Calculations on the cyclo-CH₂CHCHCH₂CHCHCHCH adsorption structure on Cu(111) with rev-vdW-DF2 yield a ΔZPE of adsorption of -0.02 eV, a net adsorbate charge (Bader partitioning of the electron density) of -0.25 e, a ΔΦ upon adsorption (1 adsorbate per 0.9 nm²) of -1.33 eV and a highest unscaled harmonic adsorbate frequency ω_max of 3028 cm^-1. Calculations on N on O's site next to a vacancy of In in InGaZnO4 (P2/m) (Ga and Zn ordered in rows, charge 0, spin 1, on the In site with 6 O at a mean 2.19 Å and the O site with 1 Ga and 3 In at a mean 2.15 Å, about C1 symmetry, nucleus: In with 5 O at 2.10 to 2.24 Å and 1 N at 2.36 Å, 2.36 Å from the atom with the most spin) with HSE yield a CQ(¹¹⁵In) of 183 MHz, a quadrupole asymmetry parameter of 0.49, a Voronoi spin population of the atom of 0.040 electrons, a s-projected spin magnetization within the atom's PAW sphere of 0.012 electrons, a PAW-sphere p spin population of the atom of 0.019 electrons and a d-projected spin magnetization within the atom's PAW sphere of 0.011 electrons. With ωB97M-V//ωB97X-D3(BJ), we obtain for the gas-phase dissociation SiF2ClI → SiF2Cl + I (remark: not checked against measurements) a bond strength (BDE, 0 K) of 3.29 eV. Calculations on the reaction SiH3CH3(g) → SiH2CH3* + H* (dissociative adsorption; SiH2CH3 goes to the Ge atom and H to the Si atom) at the two atoms of one dimer (bare Si and bare Ge) on otherwise H-terminated Si(001)-(2×1) (2.36 nm² cell) with HSE06-D3(BJ)//r2SCAN+rVV10 (remark: r2SCAN+rVV10 missed its lab check on barriers) yield a transition-state energy relative to the adsorbed state of 0.34 eV, a transition-state energy relative to the separated reactants of -0.29 eV and an activation energy of the reverse reaction of 2.00 eV. With r2SCAN+rVV10, we obtain for polar orthorhombic (Pca21) HfO2 with Ti on 6.25% of the cation sites ((111) film at -1% biaxial strain, one quasi-random Hf30Ti2O64 cell) an average volume per cation of 32.41 Å³, a mean anion polar displacement (fluorite reference) of 0.294 Å and a (σxx + σyy)/2 with z along the plane normal, tensile positive of -4.4 GPa. With HSE, we obtain for interstitial magnesium diffusion in baddeleyite-type hafnium oxide (path: the lowest for long-range travel within one plane, charge +2) (remark: not checked against measurements) an Em of 2.69 eV. With DD-PBE0 on HSE06 geometries, we obtain for the (Zn_Si + Zn_Si) complex in silicon (charge 0, spin 1, about D3d symmetry, nucleus: Si with 4 Si at 2.36 Å, 2.36 Å from the atom with the most spin, mean of 6 alike) (remark: the ground state is unsure; probably depends on the cell's size) a Voronoi spin population of the atom of 0.010 electrons. With HSE06 (partly with r2SCAN force constants) + T-matrix and Boltzmann transport, we obtain for the point defect O_N in β-silicon nitride (2c (on the threefold axis) N site, charge +1, no free-carrier scattering, averaged over directions) (remark: the same calculation in r2SCAN missed its lab check on dopants that give free carriers; the defect's scattering is probably a little low; this method makes the pure crystal's conductivity far too high; a defect's relative effect may be much too large) a defect concentration giving ΔκL/κL,0 = −10% at room temperature of 1.2e+20 cm⁻³. With one-shot HSE06 on r2SCAN+rVV10 orbitals and geometries, we obtain for the 6-cation-layer α-Ga₂O₃(112̄0) slab (corundum, R3̄c) in vacuum (indexed on a 5.0 × 5.0 × 13.4 Å cell, with 4 H2O taken up on each face per 39 Å² cell) (remark: not checked against measurements; some molecules are loosely bound and turn easily; sensitive to the arrangement of H; the k-mesh can miss a band edge) an ionization energy of the surface with the higher vacuum level of 8.15 eV, an ionisation energy I measured to the lower of the slab's two vacuum levels of 8.12 eV, an electron affinity Eea of the termination with the higher vacuum energy of 3.22 eV, a χ (surface with lower E_vac) of 3.19 eV and a computed band gap (counting any surface states) of 4.9 eV. With r2SCAN+rVV10//rev-vdW-DF2, we obtain for the reaction Al(N(CH3)2)(C2H5)2* → Al(N(CH3)2)(C2H5)* + C2H5* on Al/Sc-terminated Al3Sc(111) (remark: this method puts whole depositions too far uphill) a ΔrE for separately adsorbed species of -0.22 eV. Calculations on hexagonal Pt₅Ca (P6/mmm, hexagonal) (r2SCAN structure) with r2SCAN + spin-orbit coupling yield a ballistic-limit conductance per cross-sectional area, current crossing the (0001) plane of 0.581 ×10¹⁵ S/m², a ballistic-limit conductance per cross-sectional area, current crossing the (101̄0) plane of 0.445 ×10¹⁵ S/m², a ballistic-limit conductance per cross-sectional area, current crossing the (112̄0) plane of 0.453 ×10¹⁵ S/m² and a ballistic-limit conductance per cross-sectional area, current crossing the (101̄1) plane of 0.584 ×10¹⁵ S/m². Calculations on the [11̄00]-tilt symmetric grain boundary on (1 1 2̄ 10) in hcp-Ru with r²SCAN (remark: this method missed its lab check) yield a grain-boundary energy γGB of 2.093 J m⁻² and an excess volume divided by interface area, δV of 0.27 Å. Calculations on the antipolar Pbca phase of Hf₀.₅Zr₀.₅O₂ with uncompensated oxygen vacancies at 3.12% of the oxygen sites (stress-free, one quasi-random Hf16Zr16O62 cell) with r2SCAN+rVV10 yield an ECN of Hf of 6.8, an average bond length lav of Hf of 2.134 Å, an ECN of Zr of 6.4, an average bond length lav of Zr of 2.143 Å, an ECN of O of 3.4 and an average bond length lav of O of 2.136 Å. With optB88-vdW//r2SCAN+rVV10, we obtain for the reaction Mo(C6H6)2 → C12H11Mo* + H* (by C-H scission) on bare C54-TiSi2(001) (1.57 nm² cell) (remark: r2SCAN+rVV10 missed its lab check on barriers; a structure isn't fully relaxed; the saddle may be that of another motion; the slab has a lower form) a transition-state energy relative to the separated reactants of 0.47 eV. With r2SCAN+rVV10, we obtain for a free-standing (100) film of 6 cation layers cut from rutile (P42/mnm) SnO2 (2×1 cell, with 2 NH3 taken up on each face per 30 Å² cell) (remark: not checked against measurements) an avg. bond length (cation layer no. 1 from the surface, top/bottom avg.) of 2.088 Å, an avg. bond length (cation layer no. 2 from the surface, top/bottom avg.) of 2.061 Å and an avg. bond length (cation layer no. 3 from the surface, top/bottom avg.) of 2.061 Å. With r2SCAN+rVV10, we obtain for the reaction GeH4(g) → GeH3* + H* (dissociative adsorption) at the two atoms of one dimer (bare Ge and bare Ge) on clean Ge(001)-(2×1) under −3.0% biaxial strain (2.41 nm² cell) a formed Ge-Ge bond length in the final state (FS) of 2.41 Å and a H-Ge bond length of the newly formed bond in the product of 1.54 Å.